crystal  space group  theory  energy of formation [eV/atom]
Pb6CdSnSe8  P2/m  BEEF-vdW  -0.56